First-principles data

With r²SCAN, we obtain for tetragonal BaBi2Sb in P4_2/mmc, tetragonal a net magnetization of 0.00 Bohr magnetons per atom.

Calculations on orthorhombic LuInGa2O6 in Ibca, orthorhombic with r²SCAN yield a net magnetization of 0.00 Bohr magnetons per atom.

With r2SCAN+U, we obtain for BaAgCoF6 in I-4 a net magnetization of 0.00 Bohr magnetons per atom.

With r2SCAN+rVV10, we obtain for rhombohedral HgIn2NbF6 in R-3, rhombohedral a net magnetization of 0.00 Bohr magnetons per atom.